Simulation summary

HSEsol gives Al2Ga2Te2SeS in P3m1 (remark: doubtful: it includes the strain energy of another functional's geometry) an excess enthalpy over a mechanical mixture of P3m1 Ga4Te2SeS and P3m1 Al4Te2SeS of 30.79 meV per atom.
rev-vdW-DF2 gives F-site O (O_{F}) (1-fold site) in SnF4 in I4/mmm (doped with 5% oxygen and biaxially strained by +0.8% in the (001) plane) (remark: doubtful: differences from other cells or methods may come from unequal k-meshes, smearings or other settings) a highest spin magnetic moment among all atomic sites of 0.743 μB.
PET-MAD-S 1.6+D3(BJ) (machine-learned potential) gives BaSr7Zn4S12 in Pm a transverse wave speed cT in a polycrystalline solid of 2.789 km/s and a Debye temperature from elastic constants of 321.5 K.
r²SCAN+rVV10 gives the (100) surface of C11b FeAl2 (slab thickness = 5.9 Å) (remark: doubtful) an E_vac − EF of 4.2 eV.
DFT-PBE gives the (11-20) surface of NiCuAl3 in P3m1 (slab thickness = 6.2 Å) a surface formation energy of 1.4 J m⁻².
PET-OMat-S (machine-learned potential) predicts that D022-TiGa3 has an E_form of -0.4 eV/atom.
EAM (force field) gives L10 PdAu in P4/mmm a Debye temperature from elastic constants of 206.7 K.
DFT-PBEsol predicts that CuGaSeS in P4/mmm has a mean atomic volume of 17 Å³ per atom.
DFT-PBE predicts that a neutral C vacancy defect (Vac_{C}) (site 1 of 3) in ordered W0.4Mo0.6C in P-6m2 (40-atom supercell, elemental reference states) has an energy of formation of 2.5 eV.
DFT-r2SCAN predicts that a neutral Si vacancy (3-fold site) in GeSiC in P3m1 (24-atom cell, from the pure elements) (remark: doubtful: it includes the strain energy of another functional's geometry) has an energy of formation of -1.5 eV.
DFT-HSE06 gives neutral Ga on the Al site (Ga_{Al}) (site 2 of 3) in InGa2Al3As2P4 in P1 (36-atom simulation cell) a calculated maximum bandgap in the neighbourhood of the Fermi energy of 2.046 eV and a calculated highest occupied to lowest unoccupied eigenvalue gap of 2.046 eV.
DFT (LDA) gives a neutral In vacancy defect (Vac_{In}) in ordered InSb0.75P0.25 in P-43m (32-atom simulation cell) a calculated highest occupied to lowest unoccupied eigenvalue gap of 0.000 eV.
DFT-PBEsol gives the (110) surface of ReTe2 in Pa-3 (slab thickness = 6.9 Å) an average nearest-neighbor distance of 2.582 Å, a film thickness (nucleus to nucleus) of 6.592 Å and a shortest interatomic distance of 2.518 Å.
DFT-r2SCAN predicts that RuIr in P-3m1 (remark: doubtful: it includes the strain energy of another functional's geometry) has an E_form of 0.0 eV/atom.
vdW-DF-C09 gives a neutral As self-interstitial (As_{i}) in Al3NPAs in Imm2 (30-atom simulation cell) a total spin magnetic moment of the cell of 0.934 μB and a highest spin magnetic moment among all atomic sites of 0.346 μB.
DFT-PBEsol predicts that the (11-20) surface of GaAl3As3Bi in R3m (slab thickness = 6.2 Å) has an ionization potential (IP) of 4.8 eV.